Calculated properties

- the aqueous cleavage of the Si-Ge bond of Si(GeH3)(OH)2-GeH3 (a cluster model of SiGe) by HF, 3 further explicit waters, etchant at 1 mol/L, associative path: ωB97M-V/C-PCM//B3LYP-D4 (remark: this method missed its lab check; ωB97M-V's barriers for Ge and SiGe are far above those from measured etch rates) Gibbs free energy barrier at 25 °C (largest rise from the reactants or any preceding minimum) 61.8 kJ mol⁻¹, lg(k/s⁻¹) per bond from Eyring theory at 25 °C and c(etchant) = 1 mol/L 2.0
- wurtzite AlN with 41.7% Gd on the cation sublattice, unstressed, one Al28Gd20N48 SQS, +P to −P along the lowest unconstrained path located, 48 f.u. switched: HSE06 on r²SCAN+rVV10 geometries (remark: not checked against measurements) ferroelectric switching barrier 22.6 meV per formula unit
- hydroxylated monoclinic ZrO2(-111), with 4.5 bridging OH per nm², reaction (O)2Zr(NMe2)2* + H2O → (O)2Zr(NMe2)(OH)* + HNMe2 (co-reactant's ligand exchange; following O-H* + Zr(NMe2)4 → O-Zr(NMe2)3* + HNMe2 and then O-H* + O-Zr(NMe2)3* → (O)2Zr(NMe2)2* + HNMe2; the grafted Zr is bonded to four O of the surface), 1.33 nm² cell: r²SCAN+rVV10 (remark: the saddle covers only a later part of the step) zero point energy correction to the activation barrier from the path's start -0.10 eV, zero-point energy correction to the transition-state energy relative to the separated reactants -0.01 eV
- gas-phase reaction In(OiPr)3 + H2S → In(OiPr)2(SH) + iPrOH: r²SCAN-D4//PBE0-D3(BJ) (remark: not checked against measurements; the saddle lies below the separated products; the reactants first form a complex; the barrier from the reactants' complex may be much higher) ΔH‡ (298 K), one step, relative to separated reactants -52.5 kJ mol⁻¹
- amorphous In-Ga-Zn-O (In:Ga:Zn = 10:1:1), In atom (with a share of the trapped electrons; neighbours O at 2.14, 2.14, 2.15 and 2.16 Å; nearest metal In at 3.13 Å; 1.84 Å from the defect) at an O vacancy (charge 0; the missing O was bonded to 3 In; nearest metals In at 1.8 Å, In at 2.3 Å, In at 2.3 Å, In at 3.1 Å and In at 3.6 Å): LAK on r²SCAN geometries (remark: such values missed their lab check, which had only other elements; a learned potential made the glass; it may ionize in a larger cell) ¹¹⁵In quadrupolar coupling constant C_Q 236 MHz, quadrupolar asymmetry 0.59
- gaseous GaMe2(OtBu), name: (tert-butoxo)dimethylgallium: r²SCAN-D4//ωB97X-D3(BJ) (remark: not checked against measurements; the ion is at best metastable) adiabatic electron affinity (EA_a) 0.16 eV, vertical electron detachment energy of the anion 1.07 eV
- pair of neutral Br and Tc atoms in vacuum, lowest state found, E(AB) − E(A) − E(B): scalar-relativistic CCSD(T) (remark: not checked against measurements) pair potential V(r) at r = 0.45 Å 3183.2 eV, pair potential V(r) at r = 0.5 Å 2271.5 eV, pair potential V(r) at r = 0.6 Å 1219.7 eV, pair potential V(r) at r = 0.7 Å 716.6 eV, pair potential V(r) at r = 0.8 Å 446.4 eV, pair potential V(r) at r = 0.9 Å 284.5 eV
- m-phase HfO2(010) film between TiN(001) contacts, Ti atom (bonded to 5 N at 2.05 to 2.16 Å; 2.1 Å from the defect's centre; in the electrode's outer plane) at an O vacancy (2.0 Å into the monoclinic HfO2(010) from the electrode's outer plane) in a stack: LAK ΔSCF on r²SCAN geometries (remark: atoms' shifts narrowly missed their lab check; one small model of the interface; the stack has a lower, rebuilt form) Fermi-level-referenced Ti 2p3/2 binding energy (calibrated with one measured line) 454.77 eV, Ti 2p binding energy shift with respect to the average peak position within the electrode without the defect -0.20 eV
- aqueous cleavage of the Ge-F bond of [GeF5-F]²⁻ by water, 3 further explicit waters, in pure water, dissociative path: PBE0-D3(BJ)/SMD//B3LYP-D4 (remark: this method missed its lab check; the change with temperature is unreliable; continuum solvation is poor at so high a charge) decadic logarithm of the Eyring–Polanyi rate per bond in s⁻¹ at 80 °C in neat water -1.3, decadic logarithm of the Eyring–Polanyi rate per bond in s⁻¹ at 160 °C in neat water 0.0
- amorphous In-Ga-Zn-O (In:Ga:Zn = 4:1:1), In atom (bonded to 6 O; 3.62 Å from the defect) at an O vacancy holding two H (charge 0; as two H on metals; the missing O was bonded to 2 In, 1 Ga and 1 Zn; nearest metals Ga at 2.0 Å, In at 2.4 Å, Zn at 2.4 Å, In at 2.5 Å and In at 3.2 Å): LAK on r²SCAN geometries (remark: such values missed their lab check, which had only other elements; a learned potential made the glass) ¹¹⁵In quadrupolar coupling constant C_Q 63 MHz
- diamond-cubic Ge (No. 227), Re at a substitutional site, overall spin moment 1 μB when the defect charge is 0, 0 μB when it is -1: HISS ΔQ (0/-1) 0.94 amu^½ Å, max. atomic displacement, 0/-1 0.03 Å
- TiN (100), bare, reaction IMe → C5H7N2* + H* (by C-H scission, with the H going to the surface's N; IMe = 1,3-dimethylimidazol-2-ylidene), in-plane cell area 1.16 nm²: r²SCAN+rVV10 q_Bader of the reacting Ti atom at the transition state 1.85 e, q_Bader of the reacting N atom at the transition state -1.73 e, q_Bader of the reacting C atom at the transition state 0.03 e, q_Bader of the reacting H atom at the transition state 0.35 e
- vacant Ca site on the Ca/Si-terminated (001) facet of CaSi (structure type CrB), ideal bulk-truncated surface: PBEsol (remark: the same calculation in r2SCAN missed its lab check on pure metals' adatoms; its lowest form is Si vacancy plus Si on Ca's site; this ideal face wouldn't be stable in equilibrium) diffusion barrier Em along [100] 1.68 eV, hopping barrier along [100] measured from the deepest metastable state on the hop path 0.83 eV
- non-crystalline silicon oxycarbide containing 9 atom % C but no H (simulation cell Si42C10O64), one Cl2 molecule, at one supercell's bottleneck, ringed by 10 Si, 1 C and 9 O atoms and centred 2.39 Å from the nearest atom of the empty host, with a closest Cl–O contact of 2.62 Å: r²SCAN+rVV10 (remark: the glass is a bond-switching model; for the intact gas, which may also react with the glass) length of the activated jump 3.9 Å, maximum net host-atom displacement Δr_max for the jump 0.3 Å, Em of that single hop from its higher-energy site (coarser settings) 0.32 eV, ETS − E(deeper site) for that single hop at coarser settings 1.61 eV
- reduced-density amorphous InGaZnO4 (ρ = 5.53 g cm⁻³), O atom (bonded to 1 In, 1 Ga and 1 Zn; 3.50 Å from the defect) at interstitial H (charge +1; as a hydroxyl; nearest metals Ga at 2.3 Å, In at 2.8 Å, In at 2.9 Å, In at 3.2 Å and In at 3.3 Å): r2SCAN (remark: such values missed their lab check; a learned potential made the glass) NQCC C_Q for ¹⁷O 5.76 MHz, quadrupolar asymmetry 0.36
- gas-phase reaction Ti(N(CH3)2)2Cl2 → Ti(N(CH3)2)Cl2 + N(CH3)2: CCSD(T)//PBE0-D3(BJ) (remark: not checked against measurements) molar enthalpy of reaction at 298 K 330.7 kJ mol⁻¹